{"formula": "potassium silver fluoride (KAg2F4)", "sg": "#15", "xc": "r2SCAN shifted to the HSE06 gap", "coefficient of direct absorption for 589 nm light [per μm]": 22}
{"formula": "strontium neptunium iridium oxide (SrNpIrO6)", "sg": "#163", "xc": "r2SCAN+U", "Vzz(Ir) [×10²¹ V/m²]": -26.8, "asymmetry parameter η of the Ir EFG tensor": 0.14}
{"formula": "melt-quenched amorphous ZnSnO (atomic ratio Zn:Sn:O = 20:20:60)", "case": "Co_i defect, site-to-site average", "xc": "HSE06", "remark": "this method failed its lab check; a learned potential made the glass", "Anderson effective correlation energy U for the +3 charge state [eV]": 1.03}
{"formula": "K3VO3S", "sg": "P21/m", "case": "F on O's site, site 2e at 0.69 0.25 0.52", "xc": "r2SCAN with HSE06 band edges", "classical barrier height Eb for nonradiative h⁺ capture at q = 0 [eV]": 0.47}
{"formula": "lanthanum magnesium manganese oxide (La2MgMnO6)", "sg": "#148", "case": "T = 600 K", "xc": "r2SCAN+U", "cubic-to-harmonic force ratio in percent at classical thermal displacements": 18, "4ph percentage of the scattering rate of heat-carrying modes": 27, "coherence contribution to lattice thermal conductivity in percent": 36}
{"formula": "barium indium aluminum selenide (Ba2InAlSe5)", "sg": "#36", "xc": "r2SCAN+rVV10", "vib. free energy (200 K) [meV/atom]": -7}
{"formula": "titanium germanide (Ti3Ge)", "sg": "#82", "case": "Ti 2p, reference: titanium, in space group 194", "xc": "r2SCAN", "core-level shift (CLS) [eV]": -0.16, "core-level shift due to final-state effects [eV]": 0.04}
{"formula": "lanthanum germanide (LaGe3)", "sg": "#63", "xc": "r2SCAN", "daylight transmittance of a 10 nm film [%]": 27}
{"formula": "thallium platinum selenide (TlPt2Se3)", "sg": "#164", "case": "P_Se defect", "xc": "HSE06", "trap level Et − Ev (0/-) [eV]": 0.37, "trap depth Ec − Et (0/-) [eV]": 0.62}
{"formula": "Ti-Ni-Au compound TiNi2Au", "sg": "#59", "case": "gold-197 Mössbauer spectra", "xc": "r2SCAN", "quadrupolar splitting for Au [mm/s]": 1.98, "Vzz(Au) [×10²¹ V/m²]": 18.5, "asymmetry parameter η of the Au EFG tensor": 0.27}
{"formula": "Ca-Pt-In compound CaPt2In", "sg": "#194", "xc": "r2SCAN", "Vzz(Pt) [×10²¹ V/m²]": -8.30, "asymmetry parameter η of the Pt EFG tensor": 0.00}
{"formula": "BaZnC2N4", "sg": "#61", "xc": "r2SCAN", "dimensionless Fröhlich hole–phonon coupling constant": 5.63}
{"formula": "C14H26AuF6N10Ni2O4P", "sg": "#2", "xc": "r2SCAN+rVV10", "Au quadrupolar coupling magnitude [MHz]": 706, "highest-frequency Au NQR line [MHz]": 353}
{"formula": "Ni-Pt-Cu compound Ni5Pt2Cu2", "sg": "#12", "xc": "r2SCAN", "Vzz(Pt) [×10²¹ V/m²]": 5.34, "asymmetry parameter η of the Pt EFG tensor": 0.71}
{"formula": "Ta-Co-Au compound TaCoAu", "sg": "#63", "case": "gold-197 Mössbauer spectra", "xc": "r2SCAN", "quadrupolar splitting for Au [mm/s]": -1.66, "Vzz(Au) [×10²¹ V/m²]": -15.5, "asymmetry parameter η of the Au EFG tensor": 0.21}
{"formula": "Co-Ni compound Co3Ni2", "sg": "#166", "xc": "r2SCAN + SOC", "anisotropy field Ba [T]": 1.0}
{"formula": "Sr3SiO", "sg": "#62", "case": "mobile holes (h⁺)", "xc": "r2SCAN + SOC", "remark": "The undoped crystal's own electrons and holes change the coefficient by 10 μV/K or more up to 10¹⁸ per cm³ at 600 K and up to 10¹⁹ at 900 K, and the second set's often at heavier doping and lower temperature too. Those values hang on the gap, and on giving electrons and holes the same relaxation time. r2SCAN usually makes a gap too narrow. HSE06 gives these bands a gap of 0.71 eV", "Seebeck coefficient at 300 K and a carrier concentration of 1e+21 cm⁻³ [uV/K]": 27}
{"formula": "titanium tantalum vanadium oxide (TiTaV2O6)", "sg": "#1", "xc": "r2SCAN+U", "rms displacement of V along the a axis at 298 K [Å]": 0.064, "u_rms(V) along b at 298 K [Å]": 0.064, "√⟨u_c²⟩ of V at 298 K [Å]": 0.064, "rms displacement of O along the a axis at 298 K [Å]": 0.072, "u_rms(O) along b at 298 K [Å]": 0.073, "√⟨u_c²⟩ of O at 298 K [Å]": 0.073}
{"formula": "strontium lanthanum tungsten nitride (Sr2LaWN4)", "sg": "#31", "xc": "r2SCAN", "minimum W–N interatomic distance [Å]": 1.85, "minimum La–N interatomic distance [Å]": 2.30, "minimum Sr–N interatomic distance [Å]": 2.48}
{"formula": "film of 4H SiC(10-10) on cubic CsPbF3(100)", "xc": "r2SCAN+rVV10 with HSE06 band edges", "remark": "this method missed its lab check", "conduction band discontinuity ΔEc (positive if higher in the film) [eV]": 0.82}
{"formula": "PtAu2F6", "sg": "P21/c", "xc": "r2SCAN + SOC", "remark": "The undoped crystal's own electrons and holes change the coefficient by 10 μV/K or more up to 10¹⁹ per cm³ at 600 K and up to 10²⁰ at 900 K, and the second set's often at heavier doping and lower temperature too. Those values hang on the gap, and on giving electrons and holes the same relaxation time. r2SCAN usually makes a gap too narrow. HSE06 gives these bands a gap of 1.52 eV", "undoped Seebeck coefficient at 300 K [uV/K]": 35}
{"formula": "FeRb2IF6", "sg": "#139", "xc": "r2SCAN + SOC", "anisotropy energy E_ani [meV per magnetic atom]": -0.80}
{"formula": "europium cobalt fluoride (EuCoF6)", "sg": "#2", "xc": "r2SCAN+U", "splitting between the top valence band and the next same-spin band [eV]": 0.09}
{"formula": "Al5C3N", "sg": "#194", "case": "mobile holes (h⁺)", "xc": "HSE06 + SOC", "Seebeck coefficient at 300 K and a carrier concentration of 1e+18 cm⁻³ [uV/K]": 629, "Seebeck coefficient at 300 K and a carrier concentration of 1e+19 cm⁻³ [uV/K]": 431, "Seebeck coefficient at 300 K and a carrier concentration of 1e+20 cm⁻³ [uV/K]": 238, "Seebeck coefficient at 300 K and a carrier concentration of 1e+21 cm⁻³ [uV/K]": 85}
{"formula": "Ge4TeSe3", "sg": "R3m", "case": "Se on Ge's site, site 9b at 0.16 0.84 0.33, in the growth that favours it most", "xc": "r2SCAN+rVV10 with HSE06 band edges", "remark": "further charges may be stable", "energy of formation for net charge 0 with the electron chemical potential at the VBM [eV]": 1.55, "energy of formation for net charge -2 with the electron chemical potential at the VBM [eV]": 1.61}
{"formula": "palladium gold antimonide (Pd8AuSb2)", "sg": "#12", "xc": "r2SCAN", "Vzz(Au) [×10²¹ V/m²]": -6.98, "asymmetry parameter η of the Au EFG tensor": 0.21, "Au quadrupolar coupling magnitude [MHz]": 92.4, "highest-frequency Au NQR line [MHz]": 46.5}
{"formula": "yttrium tungsten boride (YWB4)", "sg": "#55", "case": "V_B defect, Wyckoff site 4h, x = 0.21, y = 0.81, z = 0.5", "xc": "DD-RSH-CAM", "remark": "further charges may be stable", "trap level Et − Ev (+/0) [eV]": 0.12, "trap depth Ec − Et (+/0) [eV]": 0.21}
{"formula": "Mn-Ni-Pd compound MnNi2Pd6", "sg": "#12", "xc": "r2SCAN + SOC", "Mn orbital moment for magnetization along [0.16 0 1] [μ_B]": 0.011, "Ni orbital moment for magnetization along [0.16 0 1] [μ_B]": 0.075, "m_orb(Mn) for M ∥ b [μ_B]": 0.016}
{"formula": "gallium sulfide (Ga2S3)", "sg": "#8", "xc": "r2SCAN + SOC", "undoped Seebeck coefficient at 900 K [uV/K]": -513}
{"formula": "La-Rh-Pt compound La8RhPt2", "sg": "#12", "xc": "r2SCAN", "Vzz(Pt) [×10²¹ V/m²]": 21.5, "asymmetry parameter η of the Pt EFG tensor": 0.41}
{"formula": "AgLaSrTe2S", "sg": "#63", "xc": "HSE06 + SOC", "intrinsic electron or hole concentration at 600 K [cm⁻³]": 6.9e+13}
{"formula": "rubidium cobalt chloride (Rb6Co3Cl14)", "sg": "#1", "xc": "r2SCAN+U+rVV10", "mean Bader charge on rubidium atoms [e]": 0.87, "mean Bader charge on cobalt atoms [e]": 1.36, "mean Bader charge on chlorine atoms [e]": -0.66}